Calculated properties

* neutral Kr atom interacting with a neutral Au atom in vacuum, lowest electronic state found, relative to the separate atoms: scalar-relativistic LDA (remark: not checked against measurements) interaction energy (1.4 Å apart) 39.56 eV, interaction energy (1.5 Å apart) 25.49 eV, interaction energy (1.6 Å apart) 16.29 eV, interaction energy (1.8 Å apart) 6.371 eV, interaction energy (2 Å apart) 2.244 eV, interaction energy (2.2 Å apart) 0.601 eV
* neutral O atom interacting with a neutral Co atom in vacuum, lowest electronic state found, relative to the separate atoms: scalar-relativistic MP2 (remark: not checked against measurements) interaction energy (0.4 Å apart) 866.7 eV, interaction energy (0.45 Å apart) 601.4 eV, interaction energy (0.5 Å apart) 419.4 eV, interaction energy (0.6 Å apart) 212.4 eV, interaction energy (0.7 Å apart) 113.8 eV, interaction energy (0.8 Å apart) 63.50 eV
* neutral Ca atom interacting with a neutral Fe atom in vacuum, lowest electronic state found, relative to the separate atoms: scalar-relativistic CCSD(T) (remark: not checked against measurements; less sure, as one determinant describes the pair poorly) interaction energy (1.8 Å apart) 2.554 eV
* neutral Li atom interacting with a neutral Os atom in vacuum, lowest electronic state found, relative to the separate atoms: scalar-relativistic ωB97M-V (remark: not checked against measurements) interaction energy (0.125 Å apart) 9475.8 eV, interaction energy (0.15 Å apart) 6741.1 eV, interaction energy (0.2 Å apart) 3719.2 eV, interaction energy (0.25 Å apart) 2261.3 eV, interaction energy (0.3 Å apart) 1479.7 eV, interaction energy (0.35 Å apart) 1012.4 eV
* an isolated pair of neutral Al and Nb atoms, lowest electronic state found, relative to the separate atoms: scalar-relativistic r2SCAN (remark: not checked against measurements) interaction energy (1.1 Å apart) 68.27 eV, interaction energy (1.2 Å apart) 44.30 eV, interaction energy (1.3 Å apart) 28.84 eV, interaction energy (1.4 Å apart) 18.91 eV, interaction energy (1.5 Å apart) 12.13 eV, interaction energy (1.6 Å apart) 7.615 eV
* neutral As atom interacting with a neutral Pd atom in vacuum, lowest electronic state found, relative to the separate atoms: scalar-relativistic PBE0 (remark: not checked against measurements) interaction energy (0.3 Å apart) 9383.1 eV, interaction energy (0.35 Å apart) 6266.0 eV, interaction energy (0.4 Å apart) 4391.8 eV, interaction energy (0.45 Å apart) 3161.4 eV, interaction energy (0.5 Å apart) 2247.9 eV, interaction energy (0.6 Å apart) 1205.3 eV
* neutral As atom interacting with a neutral Ba atom in vacuum, lowest electronic state found, relative to the separate atoms: scalar-relativistic MP2 (remark: not checked against measurements) interaction energy (0.7 Å apart) 889.2 eV, interaction energy (0.8 Å apart) 538.1 eV, interaction energy (0.9 Å apart) 336.3 eV, interaction energy (1 Å apart) 219.5 eV, interaction energy (1.1 Å apart) 147.8 eV, interaction energy (1.2 Å apart) 101.0 eV
* an isolated pair of neutral Li and Al atoms, lowest electronic state found, relative to the separate atoms: scalar-relativistic r2SCAN (remark: not checked against measurements) interaction energy (0.6 Å apart) 88.52 eV, interaction energy (0.7 Å apart) 53.86 eV, interaction energy (0.8 Å apart) 34.15 eV, interaction energy (0.9 Å apart) 22.66 eV, interaction energy (1 Å apart) 15.70 eV, interaction energy (1.1 Å apart) 11.26 eV
* neutral Sr atom interacting with a neutral Re atom in vacuum, lowest electronic state found, relative to the separate atoms: scalar-relativistic PBE0 (remark: not checked against measurements) interaction energy (0.8 Å apart) 597.0 eV, interaction energy (0.9 Å apart) 366.6 eV, interaction energy (1 Å apart) 228.1 eV
* an isolated pair of neutral Ga and Pb atoms, lowest electronic state found, relative to the separate atoms: scalar-relativistic ωB97M-V (remark: not checked against measurements; lacks spin-orbit coupling, which matters here) interaction energy (1.1 Å apart) 134.5 eV, interaction energy (1.2 Å apart) 85.05 eV, interaction energy (1.3 Å apart) 54.37 eV, interaction energy (1.4 Å apart) 34.96 eV, interaction energy (1.5 Å apart) 22.48 eV, interaction energy (1.6 Å apart) 14.33 eV
* neutral Pd atom interacting with a neutral Ir atom in vacuum, lowest electronic state found, relative to the separate atoms: scalar-relativistic ωB97M-V (remark: not checked against measurements; lacks spin-orbit coupling, which matters here) interaction energy (1.1 Å apart) 156.4 eV, interaction energy (1.2 Å apart) 97.69 eV, interaction energy (1.3 Å apart) 61.34 eV, interaction energy (1.4 Å apart) 38.03 eV, interaction energy (1.5 Å apart) 23.19 eV, interaction energy (1.6 Å apart) 13.86 eV
* neutral Ne atom interacting with a neutral Y atom in vacuum, lowest electronic state found, relative to the separate atoms: scalar-relativistic ωB97M-V (remark: not checked against measurements) interaction energy (0.2 Å apart) 7486.0 eV, interaction energy (0.25 Å apart) 4701.8 eV, interaction energy (0.3 Å apart) 3077.9 eV, interaction energy (0.35 Å apart) 2097.0 eV, interaction energy (0.4 Å apart) 1485.3 eV, interaction energy (0.45 Å apart) 1088.8 eV
* neutral B atom interacting with a neutral Ba atom in vacuum, lowest electronic state found, relative to the separate atoms: scalar-relativistic ωB97M-V (remark: not checked against measurements) interaction energy (0.45 Å apart) 818.2 eV, interaction energy (0.5 Å apart) 615.1 eV, interaction energy (0.6 Å apart) 358.2 eV, interaction energy (0.7 Å apart) 220.0 eV, interaction energy (0.8 Å apart) 142.5 eV, interaction energy (0.9 Å apart) 95.13 eV
* an isolated pair of neutral Ti and Sn atoms, lowest electronic state found, relative to the separate atoms: scalar-relativistic MP2 (remark: not checked against measurements) interaction energy (2 Å apart) 0.112 eV, interaction energy (2.4 Å apart) -2.534 eV
* neutral Co atom interacting with a neutral Se atom in vacuum, lowest electronic state found, relative to the separate atoms: scalar-relativistic ωB97M-V (remark: not checked against measurements) interaction energy (2 Å apart) -2.510 eV
* neutral N atom interacting with a neutral La atom in vacuum, lowest electronic state found, relative to the separate atoms: scalar-relativistic MP2 (remark: not checked against measurements) interaction energy (1.1 Å apart) 31.88 eV, interaction energy (1.2 Å apart) 15.40 eV, interaction energy (1.3 Å apart) 5.592 eV, interaction energy (1.4 Å apart) -0.135 eV, interaction energy (1.5 Å apart) -3.403 eV
* neutral Zr atom interacting with a neutral Re atom in vacuum, lowest electronic state found, relative to the separate atoms: scalar-relativistic r2SCAN (remark: not checked against measurements; r2SCAN's free Zr atom has a configuration that isn't the lowest in CCSD(T); lacks spin-orbit coupling, which matters here) interaction energy (1.8 Å apart) -1.529 eV, interaction energy (2 Å apart) -3.683 eV
* neutral C atom interacting with a neutral V atom in vacuum, lowest electronic state found, relative to the separate atoms: scalar-relativistic ωB97M-V (remark: not checked against measurements) interaction energy (1.4 Å apart) -2.923 eV
* neutral Ni atom interacting with a neutral Os atom in vacuum, lowest electronic state found, relative to the separate atoms: scalar-relativistic MP2 (remark: not checked against measurements) interaction energy (0.35 Å apart) 7548.1 eV, interaction energy (0.9 Å apart) 239.5 eV
* neutral Mg atom interacting with a neutral Bi atom in vacuum, lowest electronic state found, relative to the separate atoms: scalar-relativistic ωB97M-V (remark: not checked against measurements) interaction energy (0.25 Å apart) 9417.8 eV, interaction energy (0.3 Å apart) 6065.3 eV, interaction energy (0.35 Å apart) 4106.4 eV, interaction energy (0.4 Å apart) 2880.8 eV, interaction energy (0.45 Å apart) 2065.8 eV, interaction energy (0.5 Å apart) 1508.1 eV
* an isolated pair of neutral Ti and Xe atoms, lowest electronic state found, relative to the separate atoms: scalar-relativistic CCSD(T) (remark: not checked against measurements; less sure, as one determinant describes the pair poorly) interaction energy (2 Å apart) 5.487 eV
* neutral Si atom interacting with a neutral Sn atom in vacuum, lowest electronic state found, relative to the separate atoms: scalar-relativistic LDA (remark: not checked against measurements) interaction energy (2.2 Å apart) -3.197 eV
* an isolated pair of neutral Ni and Hg atoms, lowest electronic state found, relative to the separate atoms: scalar-relativistic LDA (remark: not checked against measurements) interaction energy (1.4 Å apart) 27.85 eV, interaction energy (1.5 Å apart) 17.02 eV, interaction energy (1.6 Å apart) 10.07 eV, interaction energy (1.8 Å apart) 2.863 eV, interaction energy (2 Å apart) 0.534 eV, interaction energy (2.2 Å apart) -0.769 eV
* neutral Si atom interacting with a neutral Kr atom in vacuum, lowest electronic state found, relative to the separate atoms: scalar-relativistic ωB97M-V (remark: not checked against measurements) interaction energy (0.2 Å apart) 9514.9 eV, interaction energy (0.25 Å apart) 5913.7 eV, interaction energy (0.3 Å apart) 3844.8 eV, interaction energy (0.35 Å apart) 2623.9 eV, interaction energy (0.4 Å apart) 1874.0 eV, interaction energy (0.45 Å apart) 1388.7 eV
* neutral Ne atom interacting with a neutral Au atom in vacuum, lowest electronic state found, relative to the separate atoms: scalar-relativistic Hartree-Fock (remark: not checked against measurements) interaction energy (2 Å apart) 1.702 eV, interaction energy (2.2 Å apart) 0.905 eV, interaction energy (2.4 Å apart) 0.495 eV, interaction energy (2.6 Å apart) 0.277 eV, interaction energy (2.8 Å apart) 0.157 eV
* an isolated pair of neutral Be and Al atoms, lowest electronic state found, relative to the separate atoms: scalar-relativistic r2SCAN (remark: not checked against measurements) interaction energy (0.05 Å apart) 10731.6 eV, interaction energy (0.07 Å apart) 6873.9 eV, interaction energy (0.1 Å apart) 4113.2 eV, interaction energy (0.125 Å apart) 2895.8 eV, interaction energy (0.15 Å apart) 2134.0 eV, interaction energy (0.2 Å apart) 1283.4 eV
* an isolated pair of neutral Hf and Os atoms, lowest electronic state found, relative to the separate atoms: scalar-relativistic PBE0 (remark: not checked against measurements) interaction energy (0.45 Å apart) 7237.3 eV, interaction energy (0.5 Å apart) 5084.0 eV, interaction energy (0.6 Å apart) 2570.6 eV, interaction energy (0.7 Å apart) 1382.3 eV, interaction energy (0.8 Å apart) 777.9 eV, interaction energy (0.9 Å apart) 448.3 eV
* neutral Te atom interacting with a neutral Re atom in vacuum, lowest electronic state found, relative to the separate atoms: scalar-relativistic ωB97M-V (remark: not checked against measurements) interaction energy (0.9 Å apart) 482.9 eV, interaction energy (1 Å apart) 308.1 eV
* neutral Ta atom interacting with a neutral Os atom in vacuum, lowest electronic state found, relative to the separate atoms: scalar-relativistic r2SCAN (remark: not checked against measurements) interaction energy (1 Å apart) 268.2 eV
* an isolated pair of neutral Tc and Ta atoms, lowest electronic state found, relative to the separate atoms: scalar-relativistic PBE0 (remark: not checked against measurements; lacks spin-orbit coupling, which matters here) interaction energy (1.1 Å apart) 123.3 eV, interaction energy (1.2 Å apart) 71.39 eV, interaction energy (1.3 Å apart) 39.76 eV, interaction energy (1.4 Å apart) 20.42 eV, interaction energy (1.5 Å apart) 8.759 eV, interaction energy (1.6 Å apart) 1.939 eV
* an isolated pair of neutral Cr and Tl atoms, lowest electronic state found, relative to the separate atoms: scalar-relativistic ωB97M-V (remark: not checked against measurements; lacks spin-orbit coupling, which matters here) interaction energy (1.6 Å apart) 16.98 eV, interaction energy (1.8 Å apart) 7.407 eV, interaction energy (2 Å apart) 2.883 eV, interaction energy (2.2 Å apart) 0.571 eV, interaction energy (2.4 Å apart) -0.509 eV, interaction energy (2.6 Å apart) -0.966 eV
* neutral Rb atom interacting with a neutral Ta atom in vacuum, lowest electronic state found, relative to the separate atoms: scalar-relativistic CCSD(T) (remark: not checked against measurements; lacks spin-orbit coupling, which matters here; less sure, as one determinant describes the pair poorly) interaction energy (2 Å apart) 4.398 eV, interaction energy (2.2 Å apart) 2.132 eV